DFT results

## gallium aluminum selenide (GaAlSe<sub>3</sub>) in R32
LDA results
formation energy: -0.63 eV per atom

## copper indium gallium oxide (Cu<sub>3</sub>In<sub>2</sub>GaO<sub>6</sub>) in P-3m1
PBEsol+U results
Debye temperature from elastic wave velocities: 335.2 K